Calculated properties

Na2Mn3O7 [P-1] by r2SCAN+U (remark: the magnetic order is undecided) → net spin moment 0.75 μB per atom
CsBaAg4 [P6/mmm, no. 191], no spin by r²SCAN → shear modulus G 11 GPa, Young's modulus of elasticity 30 GPa
Eu2Pt2SiP [P-6m2, no. 187] by GGA-PBE → maximum atomic magnetic moment μ_max 6.64 μB, μ_0M_s 0.00 T, spin polarization ratio at the Fermi energy (absolute value) 0.0 %, energy gain of the FM state over the most stable alternative spin configuration 0.0 meV per magnetic atom
Cs2NaTlF6 [Fm-3m, no. 225] by an optimally tuned hybrid (PBE-based, with a spin-orbit correction) → calculated band gap indirectness (E_dir − E_g) from the optimally tuned hybrid 0.00 eV